First-principles data

Crystal	Symmetry	Functional	Result
tetragonal Nb2S5	I4/mmm	SevenNet-l3i5 (machine-learned potential)	G_Hill 8.61 GPa; E_Hill 24.49 GPa; elastic modulus C11 61.04 GPa; elastic modulus C12 59.23 GPa; elastic modulus C13 39.70 GPa; elastic modulus C33 74.82 GPa
KVS2	R3m	SevenNet-0 (machine-learned potential)	G_Hill 22.36 GPa; E_Hill 58.51 GPa; elastic modulus C11 73.32 GPa; elastic modulus C12 39.86 GPa; elastic modulus C13 32.18 GPa; elastic modulus C33 106.8 GPa
rhombohedral SSeW	R3m	rev-vdW-DF2	G_Hill 38.54 GPa; E_Hill 93.78 GPa; elastic modulus C11 216.8 GPa; elastic modulus C12 46.06 GPa; elastic modulus C13 14.51 GPa
rhombohedral Li2MoO6Zr	R3	PET-OMAD-S (machine-learned potential)	G_Hill 64.86 GPa; E_Hill 160.1 GPa; elastic modulus C11 178.3 GPa; elastic modulus C12 46.34 GPa; elastic modulus C13 62.99 GPa; elastic modulus C33 209.8 GPa